Crystal & System & Theory & Remark & Result \\
\hline
isolated neutral C–Cu atom pair & lowest state identified, atoms colliding head-on, vs. initial relative kinetic energy & scalar-relativistic PBE0 & not checked against measurements & distance of closest approach (at 1000 eV) 0.3472 Å; distance of closest approach (at 3000 eV) 0.2144 Å \\
isolated neutral Li–Sr atom pair & lowest state identified, atoms colliding head-on, vs. initial relative kinetic energy & scalar-relativistic CCSD(T) & not checked against measurements; less sure, as one determinant describes the pair poorly & distance of closest approach (at 10 eV) 1.390 Å \\
an isolated pair of neutral Ga and Y atoms & lowest electronic state found, head-on collision, by centre-of-mass energy & scalar-relativistic MP2 & not checked against measurements & distance of closest approach (at 1000 eV) 0.611 Å; distance of closest approach (at 3000 eV) 0.4287 Å \\
isolated neutral Nb–Re atom pair & lowest state identified, atoms colliding head-on, vs. initial relative kinetic energy & scalar-relativistic LDA & not checked against measurements; lacks spin-orbit coupling, which matters here & distance of closest approach (at 1 eV) 1.576 Å; distance of closest approach (at 3 eV) 1.546 Å; distance of closest approach (at 10 eV) 1.469 Å; distance of closest approach (at 30 eV) 1.340 Å; distance of closest approach (at 100 eV) 1.142 Å \\
an isolated pair of neutral Rb and Sr atoms & lowest electronic state found, head-on collision, by centre-of-mass energy & scalar-relativistic PBE0 & not checked against measurements & distance of closest approach (at 1000 eV) 0.633 Å; distance of closest approach (at 3000 eV) 0.4511 Å \\
an isolated pair of neutral Ti and Ir atoms & lowest electronic state found, head-on collision, by centre-of-mass energy & scalar-relativistic LDA & not checked against measurements; lacks spin-orbit coupling, which matters here & distance of closest approach (at 1 eV) 1.485 Å; distance of closest approach (at 3 eV) 1.455 Å; distance of closest approach (at 10 eV) 1.376 Å; distance of closest approach (at 30 eV) 1.245 Å; distance of closest approach (at 100 eV) 1.045 Å \\
isolated neutral Cl–W atom pair & lowest state identified, atoms colliding head-on, vs. initial relative kinetic energy & scalar-relativistic MP2 & not checked against measurements & distance of closest approach (at 300 eV) 0.824 Å; distance of closest approach (at 1000 eV) 0.589 Å; distance of closest approach (at 3000 eV) 0.4173 Å \\
isolated neutral Pd–Te atom pair & lowest state identified, atoms colliding head-on, vs. initial relative kinetic energy & scalar-relativistic LDA & not checked against measurements & distance of closest approach (at 1 eV) 1.856 Å; distance of closest approach (at 3 eV) 1.792 Å; distance of closest approach (at 10 eV) 1.653 Å; distance of closest approach (at 30 eV) 1.464 Å; distance of closest approach (at 100 eV) 1.215 Å; distance of closest approach (at 300 eV) 0.971 Å \\
isolated neutral Ag–Tl atom pair & lowest state identified, atoms colliding head-on, vs. initial relative kinetic energy & scalar-relativistic MP2 & not checked against measurements; lacks spin-orbit coupling, which matters here & distance of closest approach (at 1 eV) 2.060 Å; distance of closest approach (at 3 eV) 1.957 Å; distance of closest approach (at 10 eV) 1.770 Å; distance of closest approach (at 30 eV) 1.549 Å; distance of closest approach (at 100 eV) 1.275 Å \\
an isolated pair of neutral B and Hg atoms & lowest electronic state found, head-on collision, by centre-of-mass energy & scalar-relativistic Hartree-Fock & not checked against measurements & distance of closest approach (at 1000 eV) 0.4313 Å; distance of closest approach (at 3000 eV) 0.2817 Å \\
isolated neutral Cl–Te atom pair & lowest state identified, atoms colliding head-on, vs. initial relative kinetic energy & scalar-relativistic Hartree-Fock & not checked against measurements & distance of closest approach (at 1000 eV) 0.591 Å; distance of closest approach (at 3000 eV) 0.397 Å \\
isolated neutral Mn–Co atom pair & lowest state identified, atoms colliding head-on, vs. initial relative kinetic energy & scalar-relativistic PBE0 & not checked against measurements & distance of closest approach (at 1000 eV) 0.515 Å; distance of closest approach (at 3000 eV) 0.3597 Å \\
isolated neutral Ne–Ta atom pair & lowest state identified, atoms colliding head-on, vs. initial relative kinetic energy & scalar-relativistic LDA & not checked against measurements & distance of closest approach (at 1000 eV) 0.509 Å; distance of closest approach (at 3000 eV) 0.3486 Å \\
isolated neutral Zr–Pb atom pair & lowest state identified, atoms colliding head-on, vs. initial relative kinetic energy & scalar-relativistic LDA & not checked against measurements & distance of closest approach (at 300 eV) 0.988 Å; distance of closest approach (at 1000 eV) 0.739 Å; distance of closest approach (at 3000 eV) 0.537 Å \\
isolated neutral V–Ta atom pair & lowest state identified, atoms colliding head-on, vs. initial relative kinetic energy & scalar-relativistic r²SCAN & not checked against measurements & distance of closest approach (at 300 eV) 0.832 Å; distance of closest approach (at 1000 eV) 0.622 Å; distance of closest approach (at 3000 eV) 0.4474 Å \\
isolated neutral F–Cl atom pair & lowest state identified, atoms colliding head-on, vs. initial relative kinetic energy & scalar-relativistic LDA & not checked against measurements & distance of closest approach (at 1000 eV) 0.3499 Å; distance of closest approach (at 3000 eV) 0.2151 Å \\
isolated neutral Ar–Cs atom pair & lowest state identified, atoms colliding head-on, vs. initial relative kinetic energy & scalar-relativistic Hartree-Fock & not checked against measurements & distance of closest approach (at 1000 eV) 0.603 Å; distance of closest approach (at 3000 eV) 0.4084 Å \\
an isolated pair of neutral Co and Re atoms & lowest electronic state found, head-on collision, by centre-of-mass energy & scalar-relativistic MP2 & not checked against measurements; lacks spin-orbit coupling, which matters here & distance of closest approach (at 100 eV) 1.054 Å \\
an isolated pair of neutral C and O atoms & lowest electronic state found, head-on collision, by centre-of-mass energy & scalar-relativistic Hartree-Fock & not checked against measurements & distance of closest approach (at 1 eV) 0.851 Å; distance of closest approach (at 3 eV) 0.832 Å; distance of closest approach (at 10 eV) 0.779 Å; distance of closest approach (at 30 eV) 0.689 Å; distance of closest approach (at 100 eV) 0.546 Å; distance of closest approach (at 300 eV) 0.3837 Å \\
isolated neutral Mo–Rh atom pair & lowest state identified, atoms colliding head-on, vs. initial relative kinetic energy & scalar-relativistic Hartree-Fock & not checked against measurements & distance of closest approach (at 10 eV) 1.645 Å; distance of closest approach (at 30 eV) 1.380 Å; distance of closest approach (at 100 eV) 1.129 Å; distance of closest approach (at 300 eV) 0.910 Å; distance of closest approach (at 1000 eV) 0.685 Å; distance of closest approach (at 3000 eV) 0.4848 Å \\
isolated neutral O–Xe atom pair & lowest state identified, atoms colliding head-on, vs. initial relative kinetic energy & scalar-relativistic ωB97M-V & not checked against measurements & distance of closest approach (at 1000 eV) 0.4761 Å; distance of closest approach (at 3000 eV) 0.3093 Å \\
isolated neutral Be–Br atom pair & lowest state identified, atoms colliding head-on, vs. initial relative kinetic energy & scalar-relativistic Hartree-Fock & not checked against measurements & distance of closest approach (at 1000 eV) 0.3267 Å; distance of closest approach (at 3000 eV) 0.1929 Å \\
an isolated pair of neutral S and Lu atoms & lowest electronic state found, head-on collision, by centre-of-mass energy & scalar-relativistic ωB97M-V & not checked against measurements & distance of closest approach (at 1 eV) 1.723 Å; distance of closest approach (at 3 eV) 1.667 Å; distance of closest approach (at 10 eV) 1.529 Å; distance of closest approach (at 30 eV) 1.315 Å; distance of closest approach (at 100 eV) 1.044 Å; distance of closest approach (at 300 eV) 0.807 Å \\
isolated neutral B–Zr atom pair & lowest state identified, atoms colliding head-on, vs. initial relative kinetic energy & scalar-relativistic Hartree-Fock & not checked against measurements & distance of closest approach (at 1 eV) 1.662 Å; distance of closest approach (at 3 eV) 1.522 Å; distance of closest approach (at 10 eV) 1.280 Å; distance of closest approach (at 30 eV) 1.048 Å; distance of closest approach (at 100 eV) 0.803 Å; distance of closest approach (at 300 eV) 0.579 Å \\